{"compound": "interstitial O near the interface of amorphous ZrO2 on amorphous SiO2", "system": "0.8 Å into the amorphous ZrO2 from interface 1, bonded to 2 O at charge +2, bonded to 3 Zr at charge -2", "method": "TASK", "remark": "one site in one model; a metastable level in HSE06; the defect moves or rebonds away from this site; not converged with the cell's size; its depth differs with its charge; the same calculation in HSE06 missed its lab check", "(0/-1) charge transition level above the VBM of amorphous ZrO2 [eV]": 1.66, "(-1/-2) charge transition level above the VBM of amorphous ZrO2 [eV]": 0.48}